Calculated properties

With DFT (r2SCAN), we obtain for Hf2Zr3C5 (C2/m) a volume of 12.8 Å3/atom.

Calculations on Nb3As2P (Imm2) with MACE-MPA-0 (machine-learned potential) yield a volume of 16.8 Å3/atom.

With PET-OMat-S (machine-learned potential), we obtain for Ba2MgCd (P4/mmm) a volume of 40.4 Å3/atom.

With EAM (force field), we obtain for Ti5WCo4 (P4/mmm) a volume of 14.8 Å3/atom.